Computed values

Crystal; Case; Theory; Remark; Mean energy of the third-lowest majority-spin V d level in the conduction band above the valence band edge [eV]; Bottom of the third-lowest majority-spin V d level in the conduction band (above the valence band edge) [eV]; Top of the third-lowest majority-spin V d level in the conduction band (above the valence band edge) [eV]; Filling of the third-lowest majority-spin V d level in the conduction band [%]; Share on V of the third-lowest majority-spin V d level in the conduction band [%]
SnO2 (P42/mnm) with V on 4.17% of the Sn sites (1.1×10²¹ cm⁻³); periodic array of neutral dopants, at the undoped r2SCAN lattice, no spin-orbit coupling; HSE06 on r2SCAN geometries; not checked against measurements; 5.98; 5.73; 6.07; 0.0; 49